| compound | system | theory | Y 5s share of the extra electron's orbital in the relaxed anion [%] | Y 4d share of the extra electron's orbital in the relaxed anion [%] | share of the extra electron's orbital in the relaxed anion that lies outside the free atoms' occupied shells [%] | root-mean-square radius of the extra electron's orbital in the relaxed anion [Å] |
|---|---|---|---|---|---|---|
| gaseous YF3 | name: yttrium trifluoride | ωB97M-V//ωB97X-D3(BJ) | 50 | 17 | 31 | 2.5 |
| gaseous YBr2(NH2) | name: amidodibromoyttrium | ωB97M-V//ωB97X-D3(BJ) | 45 | 29 | 23 | 2.3 |